Simulation summary

Calculations on an In atom (bonded to 6 O at 2.07 to 2.39 Å) in amorphous In-Ga-O with In:Ga = 1:2 (quenched sample no. 1, free of defects) with r2SCAN with semicore states (remark: such values missed their lab check, which had only other elements; a learned potential made the glass) yield a C_Q(¹¹⁵In) of 252 MHz.
With r2SCAN+rVV10, we obtain for one He atom on free-standing graphene with a Stone-Wales defect (in its physisorption well) an out-of-plane distance from the sheet's midplane of 2.86 Å, a lateral offset from the center of the defect of 1.72 Å, a partial charge on He (Bader) of 0.00 e, a minimum He(guest)–C(sheet) distance of 3.31 Å, a maximum atomic displacement in the sheet of 0.01 Å and a net spin moment of 0.00 μ_B.
Calculations on an O atom (bonded to 2 In and 2 Zn at 1.94 to 2.14 Å) in amorphous In-Zn-O with In:Zn = 1:1 (quenched sample no. 1, free of defects) with HSE06 on r2SCAN geometries (remark: such values missed their lab check; a learned potential made the glass) yield a nuclear quadrupole coupling constant C_Q of ¹⁷O of 2.95 MHz.
Calculations on gaseous SiF2(OSiMe3) (name: difluoro(trimethylsiloxo)silicon) with ωB97X-D3(BJ) yield a Hirshfeld charge on the central silicon of 0.50 e, a per-atom F Hirshfeld charge of -0.20 e, a Hirshfeld charge on the trimethylsiloxo ligand of -0.10 e, a Hirshfeld spin population on the central Si atom of 0.76, a Hirshfeld spin population on each F atom of 0.07 and a Hirshfeld spin population on the trimethylsiloxo ligand of 0.10.
Calculations on the gas-phase reaction CH2C(OH)CHCO → CH2CCCO + H2O with PBE0-D3(BJ) (remark: not checked against measurements) yield a heat of reaction, ΔH, at 298 K of 142.2 kJ mol⁻¹ and a reaction entropy at 298 K and 1 bar of 158 J/(mol K).
With DD-PBE0 on HSE06 geometries, we obtain for carbon on the oxygen site (C(O)) in corundum (Al₂O₃) (charge -1, spin 1/2, about C2 symmetry, nucleus: Al with 1 C at 1.88 Å and 5 O at 1.88 to 2.06 Å, 1.88 Å from the atom with the most spin, mean of 2 alike) (remark: the isotropic part lacks core polarization) a ²⁷Al Fermi contact coupling A_iso of -12.6 MHz and a b(²⁷Al) = (A_∥ − A_iso)/2 of 3.68 MHz.
With HSE, we obtain for the oxygen–oxygen complex (Oᵢ–Oᵢ) in cubic Y₂O₃ (Ia3̄, #206) (lowest formation energy configuration for each q) (remark: not checked against measurements) a defect relaxation volume in charge state -2 at E_F = E_VBM of 18.4 Å^3, a relaxation volume in charge state -2 with the Fermi level at the conduction band minimum of 9.2 Å^3, a (dE_f/dε_∥)_min over orientations, (001) biaxial strain, tension positive, q = -2, E_F = E_VBM of -211 meV/%, a maximum dE_f/dε over defect orientations for biaxial tensile strain in the (001) plane, q = -2, E_F at the VBM of -148 meV/%, a rate of change of the formation energy with uniaxial-stress tensile strain along [110], q = -2, Fermi energy at the valence band edge, lowest value over orientations of -133 meV/% and a strain coefficient of the formation energy (tension positive) for uniaxial loading along [110] with free lateral relaxation, most positive over orientations, charge -2, Fermi level at E_V of -37 meV/%.
With transition-state theory on rev-vdW-DF2//r2SCAN+rVV10, we obtain for the reaction H2 → H* + H* on Cu(110) (clean surface) (supercell area 1.08 nm², p_gas = 10 Pa) (remark: r2SCAN+rVV10 missed its lab check on barriers) an Arrhenius activation energy of the surface reaction starting from the adsorbed state at 250 °C of 0.43 eV, a log10(k/s⁻¹) from the adsorbed state at 250 °C of 8.5, a log10 k_r (reverse reaction, k_r in s⁻¹) at 250 °C of 5.9 and a log10 of the probability of reaction per gas-surface collision at 250 °C of -6.5.
With HSE06 on r2SCAN geometries, we obtain for a Ga atom (neighbours O at 1.80, 1.82 and 1.90 Å; nearest metal Ga at 2.95 Å; 1.76 Å from the defect) with the most spin in its sphere at an O vacancy (charge +1; the missing O was bonded to 2 Ga and 1 Zn; nearest metals Ga at 1.8 Å, Ga at 1.8 Å, Zn at 2.2 Å, Ga at 3.2 Å and In at 3.4 Å) in amorphous InGaZnO₄ with a low mass density of 5.24 g cm⁻³ (remark: not checked against measurements; a learned potential made the glass; this method's Ga and In couplings were 30 to 70% too small in two measured radicals; the isotropic part lacks core polarization; this form is never the stable one in HSE06) a ⁶⁹Ga Fermi-contact hyperfine constant of 850 MHz, a principal hyperfine parameter A_ii(⁶⁹Ga), smallest by absolute value of 798 MHz, a gallium-69 principal hyperfine parameter A of intermediate magnitude of 803 MHz and a principal ⁶⁹Ga HFCC (largest in magnitude) of 947 MHz.
Calculations on a cell of 16 MgO formula units in the NaCl structure with 1 Be substituting for Mg (Cm-symmetry film with +1% equibiaxial strain in the (111) plane) with r2SCAN+rVV10 (remark: not checked against measurements) yield a mean bond distance around Mg of 2.098 Å, a min. Mg bond length of 2.026 Å, an ECN of Mg of 5.9, a maximum Mg displacement from the ideal position of 0.09 Å, a mean bond distance around Be of 1.659 Å and a min. Be bond length of 1.655 Å.
Calculations on an intermediate in the gas-phase ligand-exchange reaction TaI₅ + Al(CH₃)₃ → Ta(CH₃)I₄ + Al(CH₃)₂I (singlet, both breaking and forming bonds present) with ωB97X-D3(BJ) yield a d(Al–I) for the bond formed by the reaction of 2.59 Å and an Al-I Mayer bond order (bond formed by the reaction) of 0.55.
Calculations on the sublimation Ti2(C6H18N4Si)2(NMe2)4(s) → Ti2(C6H18N4Si)2(NMe2)4(g) (C6H18N4Si has SMILES CN(C)[Si]([N-2])(N(C)C)N(C)C) (crystal of discrete molecules packed in P1̄, 1 f.u. in the primitive cell) with rev-vdW-DF2 (remark: this method missed its lab check on differences between like compounds; this functional's sublimation energies depend on the pseudopotentials) yield a static sublimation energy without vibrational contributions of 164.2 kJ mol⁻¹, a latent heat of sublimation at 298 K of 161.3 kJ mol⁻¹, a ΔE (crystal → unrelaxed gas-phase molecules) of 181.5 kJ mol⁻¹ and an energy change on relaxing an isolated molecule from its crystal geometry of -17.4 kJ mol⁻¹.
With harmonic transition-state theory on rev-vdW-DF2, we obtain for the reaction NiCp2* → Ni(cyclo[CCHCHCHCH])(Cp)* + H* on Ni/Si-terminated NiSi(111) precovered with 2.6 H per nm² (1.54 nm² cell) (remark: this method missed its lab check on clean surfaces' barriers; may be too fast, as any rise to the separated fragments isn't counted) a 200 °C forward rate constant, log10(k/s⁻¹) of 4.4, a 300 °C forward rate constant, log10(k/s⁻¹) of 6.1 and a 400 °C forward rate constant, log10(k/s⁻¹) of 7.3.
With RPBE//r2SCAN+rVV10, we obtain for the removal of one surface atom as AlO(g) on O-adsorbed RuAl(110) (θ = 1.0 O/nm², initially adsorbate-free surface) (surface unit cell of 1.00 nm²) (remark: not checked against measurements; an upper bound; r2SCAN+rVV10's magnetism here may be an artefact) a ΔE_removal at the most favorable site found, with any ligands drawn from the surface of 6.32 eV.
Calculations on C15 Laves phase BaPd₂ (r2SCAN lattice parameters and atomic positions) with HSE yield a product of bulk resistivity and electron mean free path, ρ₀λ, for constant mean free path of 54.5 ×10⁻¹⁶ Ω m².
With ωB97M-V/SMD//B3LYP-D4, we obtain for the aqueous cleavage of the Si-Si bond of SiF-Si under the dimer of a nine-atom cage cut from Si(100) and capped with H (a cluster model of silicon) by HF (microsolvated by 3 extra waters, 1 mol/L etchant, associative route, not the most favorable path found) (remark: this method missed its lab check; the vibrations don't confirm a saddle) a free energy of activation ΔG_act (25 °C, max. rise from reactants or any prior minimum) of 85.7 kJ mol⁻¹.
Calculations on the gas-phase reaction Al(CH3)I2 → AlI2 + CH3 with a collision-limit estimate on ωB97M(2)//PBE0-D3(BJ) with Lindemann falloff (remark: not checked against measurements) yield a log10 of an upper bound on the rate constant in s⁻¹ at 300 °C, in 100 Pa of N₂ of -13.2.
Calculations on a freestanding (100) thin film (t = 0.67 nm) of Mo₃Si (Pm3̄n, #223) (5-layer slab, Mo/Si-terminated on both sides) with PBEsol on rescaled r2SCAN geometries (remark: this method missed its lab check on elements' work functions) yield a Φ of 4.69 eV.
With rev-vdW-DF2, we obtain for OH adsorbed on Si-terminated C54-TiSi2(111) a net Bader charge of the adsorbate of -0.82 e, an adsorption-induced work function change at a coverage of one adsorbate per 1.36 nm² of -0.17 eV and a wavenumber of the stiffest harmonic adsorbate mode of 3582 cm^-1.
With RPBE//rev-vdW-DF2, we obtain for MoOCl₄(ads) on hex. MoSi₂(101̄1) (Si-term.) (remark: the same calculation in rev-vdW-DF2 missed its lab check on binding energies) a free energy of adsorption with harmonic vibrational contributions at 200 °C and 10 Pa of 0.06 eV, a free energy of adsorption with harmonic vibrational contributions at 300 °C and 10 Pa of 0.35 eV and a free energy of adsorption with harmonic vibrational contributions at 400 °C and 10 Pa of 0.63 eV.
Calculations on gaseous GaMe3(PMe3) (name: trimethyl(trimethylphosphine)gallium) with r2SCAN-D4//ωB97X-D3(BJ) (remark: not checked against measurements) yield a vertical ionization potential of 8.12 eV and an IE_ad of 7.24 eV.
Calculations on S-doped InP (F-43m, 3.1×10²⁰ cm⁻³, 1.56% of P sites substituted) (ordered neutral dopants, r2SCAN+rVV10 lattice parameters of the pristine host, spin-orbit coupling neglected) with LAK on r2SCAN geometries (remark: the same calculation in HSE06 missed its lab check; the Fermi level is uncertain; the sampled k-points may miss some valleys) yield a height of the Fermi level above the valence band top of 2.316 eV and an upward shift of the absorption onset energy of 0.798 eV.
With RPBE//rev-vdW-DF2, we obtain for CH₃O overlayer on NiAl(110) with both Al and Ni exposed (0.94 nm² surface supercell) (remark: not checked against measurements; the surface itself rearranges; at best metastable in rev-vdW-DF2; may be far too high, as forms that rebuild the surface were set aside) an integral formation energy per adsorbate at 12.8 nm⁻² coverage, vs. CH₄(g), H₂O(g) and H₂(g) of 1.78 eV.
Calculations on OSiO on the mixed aluminum/iridium-terminated IrAl (110) surface with optB88-vdW//rev-vdW-DF2 (remark: the same calculation in rev-vdW-DF2 missed its lab check) yield a formation energy (gas-phase references: H₂O, SiH₄, H₂) of -2.94 eV.